## Y3Lu3Ta2O14 in C2, monoclinic, strained +1.2% in shear between [010] and [001]
r²SCAN results
me*: 1.20 m_e

## Sr3Ga3Ge2NbO14 in P321, trigonal
r2SCAN0 results
calculated direct gap Eg,dir: 6.423 eV

## Ru3Co2 in I4/mmm, tetragonal, [001] axis strained uniaxially by +1.2%
HSEsol results
DOS near EF (about ±0.2 eV): 0.629 states/eV per atom
near-EF spin polarization: -12.08 %
largest local magnetic moment (spin contribution): 2.149 Bohr magnetons

## tetragonal CaTiO3 in I4/mcm, tetragonal, [100] axis strained uniaxially by +1.6%
HSE06 results
calculated band-gap energy: 3.75 eV
observed: unstrained CaTiO3 (Pnma): band gap = 3.6 eV (approximate)

## NbS in P-6m2, hexagonal, [1-100] axis strained uniaxially by +1.5%
r2SCAN+D3(BJ) results
calculated band-gap energy: 0.00 eV

## SrSnS2 in Pmc2_1, orthorhombic
PBEsol results
D_calc: 4.376 g/cm^3
nearest-neighbor distance averaged over all atoms: 2.758 Å
unit-cell edge length a: 4.142 Å
lattice constant b: 4.177 Å
c lattice constant: 11.87 Å
shortest distance between tin and a neighbouring atom: 2.660 Å

## CoTi2Te4 in C2/m, monoclinic
r²SCAN results
DOS near EF (about ±0.2 eV): 0.744 states/eV per atom

## HfRh4In2Si in P4/mmm, tetragonal, +1% equibiaxial strain in (001)
rVV10 results
calculated band-gap energy: 0.00 eV

## TiCoGe in P-62m, hexagonal, under an applied pressure of 10 GPa
PBEsol results
average volume per atom: 12.6 Å³ per atom

## ordered Cd0.4Zn0.6Se in I-4m2, tetragonal, +2.4% equibiaxial strain in (001)
SevenNet-0 (machine-learned potential) results
average volume per atom: 26.4 Å³ per atom

## ordered YAl1.5In0.5N3 in P1, triclinic
HSE06 results
strong-absorption edge at α = 10 × 10⁴ cm⁻¹: 4.342 eV
reflectance R at λ = 589 nm: 17.68 %
n at 589 nm: 2.451
Im(ñ) at 589 nm: 0.000
n at 193 nm: 2.752
Im(ñ) at 193 nm: 1.674

## BaCoZnAl in R3m, rhombohedral
PBEsol results
average volume per atom: 22.1 Å³ per atom

## Mg2ZnSe2Te in I-4m2, tetragonal
GW (G0W0 from r2SCAN) results
calculated band-gap energy: 3.18 eV

## KZnP in P-6m2, hexagonal, lattice fixed to that of RbZnP
BEEF-vdW results
C33: 40.77 GPa
C44: 8.94 GPa
Poisson's ratio (Hill): 0.213
vL (polycrystal): 4.452 km/s
polycrystalline transverse sound velocity: 2.688 km/s
elastic Debye temperature θD: 292.9 K

## LuNi5 in P6/mmm, hexagonal, [0001] axis strained uniaxially by +3%
HSE06 results
remark: doubtful: the run may have ended in a false, metastable or unconverged electronic or spin state
DOS near EF (about ±0.2 eV): 0.348 states/eV per atom
near-EF spin polarization: -29.95 %
largest local magnetic moment (spin contribution): 0.852 Bohr magnetons

## Al7Sb5As2 in R3m, -1% biaxial strain in the (0001) plane
TASK results
hole effective mass (harmonic mean over directions): 0.302 m_e

## FeCo2Sn in P4/mmm, tetragonal, (001) in-plane biaxial strain of +1.6%, no out-of-plane cell relaxation
LDA results
DOS near EF (about ±0.2 eV): 1.046 states/eV per atom
mean carrier speed at the Fermi energy: 2.190 10⁵ m/s
near-EF spin polarization: -59.95 %
largest local magnetic moment (spin contribution): 2.869 Bohr magnetons

## Sr2TaNO3 in Immm, orthorhombic, (001) in-plane biaxial strain of +3%, no out-of-plane cell relaxation
r²SCAN results
avg. in-plane stress (+ = tension): 9.405 GPa

## FeNiCu2 in I-4m2, on the lattice of FePtCu2
LDA results
net spin moment: 0.87 μ_B/atom

## Ge4S3Te in C2/m
r²SCAN results
remark: doubtful: the gap is so narrow that the bands may be inverted
hole effective mass (harmonic mean over directions): 0.041 m_e

## MnCo2PtNi4 in P4/mmm
PBEsol results
remark: without LO-TO splitting
highest optical phonon frequency at Γ: 274 1/cm

## Na2ZnSiSe4 in I-4, tetragonal, under an applied pressure of 2 GPa
r²SCAN results
average volume per atom: 23.9 Å³ per atom

## Y3Tl in Pm-3m, cubic, -1.5% equibiaxial strain in (111)
PBEsol results
calculated band-gap energy: 0.00 eV

## BeSe2 in C2/m, at 2 GPa
PBEsol+D3 results
average volume per atom: 17.7 Å³ per atom